DFT results

Within DFT (PBEsol), grain boundary diffusion of Y along the Σ5 (210)[001] symmetric tilt grain boundary in fcc Rh (remark: the same calculation in r2SCAN missed its lab check) is found to have a relative stability of substitutional Y (energy above the lowest-energy Y state there) of 0.53 eV, an energy difference between the substitutional Y–vacancy pair on Rh sites and the most stable state of Y there of 0.00 eV and an Y interstitial(cy) energy relative to the Y ground-state configuration there of 1.61 eV.